Computed values

Sc4Pt5In (P4/mmm); r²SCAN; stiffness coefficient c11: 186 GPa; stiffness coefficient c12: 132 GPa; stiffness coefficient c13: 129 GPa; stiffness coefficient c33: 185 GPa; stiffness coefficient c44: 53.1 GPa; stiffness coefficient c66: 61.4 GPa
trigonal NaNiInCl6 (P-31c); r2SCAN+U; average atomic basin volume of sodium from Bader analysis: 9.7 Å³; average atomic basin volume of nickel from Bader analysis: 10.2 Å³; average atomic basin volume of indium from Bader analysis: 13.6 Å³; average atomic basin volume of chlorine from Bader analysis: 30.1 Å³
monoclinic Sc5CCl8 (C2/m); r²SCAN; hyperbolic window width: 0.54 eV; mean imaginary part of the interband dielectric function from 800 to 2500 nm: 2.9
tetragonal Pd3PtAu4 (I4/mmm); r²SCAN; bulk elastic modulus: 179 GPa
Sr3CuIrO6 (C2/c); r²SCAN; electron effective mass at 43° from the normal to the ab plane: 12 mₑ; electron effective mass along the b axis: 15 mₑ; electron m* at 43° relative to the a axis: 20 mₑ
monoclinic Ti10Nb4Ga (C2/m); r²SCAN; density of electronic states at ε_F: 1.20 per eV per atom
Ti3Co2Zn (P4/mmm); r²SCAN; unscreened Drude ħω_p: 2.46 eV; lowest bare plasma energy over all polarisations: 0.82 eV; lowest plasmon energy: 15.49 eV; solar absorptance α_s (opaque): 47 %; visible light transmittance of a 10 nm film: 24 %; hyperbolic window width: 0.00 eV
tetragonal Ta4CoGe (P4/mcc); r²SCAN (remark: metallic, and in good metals electrons carry most of the heat); ratio of bulk to shear moduli (K/G): 1.70; longitudinal sound velocity v_L: 5.19 km/s; shear-wave speed c_s: 2.98 km/s; v_m: 3.31 km/s; Θ_D: 390 K; κ_min: 0.97 W/mK
rhombohedral Cs8AuI3Br4 (R-3m); r2SCAN+rVV10; average atomic basin volume of cesium from Bader analysis: 41.5 Å³; average atomic basin volume of gold from Bader analysis: 55.0 Å³; average atomic basin volume of iodine from Bader analysis: 62.3 Å³; average atomic basin volume of bromine from Bader analysis: 49.2 Å³
CaSc2AlO (P4/mmm); r²SCAN; hyperbolic window width: 0.00 eV; mean imaginary part of the interband dielectric function from 800 to 2500 nm: 12
monoclinic Mn2P5O16 (P2/c); r2SCAN+U; V/N: 13.3 Å3/atom
Pt4GaGe (P4/mmm); r²SCAN; N_5d(E_F) of Pt in states/(eV·Pt atom): 0.092; N_4s(E_F) of Ga in states/(eV·Ga atom): 0.031; N_4p(E_F) of Ga in states/(eV·Ga atom): 0.11; N_4s(E_F) of Ge in states/(eV·Ge atom): 0.022; N_4p(E_F) of Ge in states/(eV·Ge atom): 0.16
orthorhombic TaCoPd (Cmcm); r²SCAN; Neel temperature: 450 K; T_MF: 552 K; Weiss temperature: -173 K; magnon bandwidth: 364 meV; maximum spin-wave velocity: 100 km/s
orthorhombic FeAmO3 (Pnma); r2SCAN+U; on-site magnetic moment m_Am: 5.43 μB
K2Pt (Fm-3m); r²SCAN; K–Pt nearest-neighbor distance: 3.27 angstrom
monoclinic CsAgOsCl6 (C2), 189Os Mössbauer spectrum; r2SCAN+rVV10; δ(Os) relative to the ¹⁸⁹Ir source: 1.00 mm/s